Formula	Symmetry	Functional	Remark	ΔEf [eV/atom]
CrGeO3	R-3	GGA-PBEsol	doubtful: it relaxed to a cell whose proportions differ from the given one's by over 8%	-1.7
cubic perovskite PbSnO3	Pm-3m	DFT-LDA	-	-1.6